Simulation summary

At the r2SCAN level, Mn2GeO6 (space group P-421m) shows a largest atomic moment of 2.44 μB, a magnetisation of 0.00 T and a lead of parallel spins over the best other order of -43.9 meV per magnetic atom.
According to r2SCAN, La4Cu3MoO12 (space group Im-3m) has a largest atomic moment of 0.45 μB, a magnetisation of 0.00 T, a size of the spin polarisation at Fermi level of 0.0 % and a lead of parallel spins over the best other order of -47 meV per magnetic atom.